DFT results

Calculations on Si migration by the vacancy mechanism in fcc Ir (Fm-3m) (path: the lowest for long-range travel, on Ir's site, paired with a vacancy of Ir) with DFT (PBEsol) (remark: this method missed its lab check) yield an activation energy for migration under hydrostatic strain, volume change -1.5% of 1.950 eV, an activation energy for migration under hydrostatic strain, volume change +1.5% of 1.759 eV, a lowest migration barrier over all orientations under -2% biaxial strain in the (111) plane of 1.841 eV, a lowest migration barrier over all orientations under +2% biaxial strain in the (111) plane of 1.534 eV, a minimum hopping barrier among orientations at ε = -1% under uniaxial stress σ ∥ [100] of 1.848 eV and a minimum hopping barrier among orientations at ε = +1% under uniaxial stress σ ∥ [100] of 1.751 eV.
With DFT (PBEsol), we obtain for vacancy-assisted diffusion of substitutional tin on rhodium sites in Rh (path: the lowest for long-range travel) (remark: this method missed its lab check) an activation energy for migration under hydrostatic strain, volume change -1.5% of 2.267 eV, an activation energy for migration under hydrostatic strain, volume change +1.5% of 2.110 eV, a lowest migration barrier over all orientations under -2% biaxial strain in the (111) plane of 2.274 eV, a lowest migration barrier over all orientations under +2% biaxial strain in the (111) plane of 2.001 eV, a minimum hopping barrier among orientations at ε = -1% under uniaxial stress σ ∥ [100] of 2.134 eV and a minimum hopping barrier among orientations at ε = +1% under uniaxial stress σ ∥ [100] of 2.063 eV.